Simulation summary

Zn3MgSr3 (space group Imm2) | DFT-r2SCAN | energy of formation -0.1 eV per atom
ZnSr2S3 (space group Pnma), (101) face | r2SCAN+rVV10 | surface energy 0.8 J/m²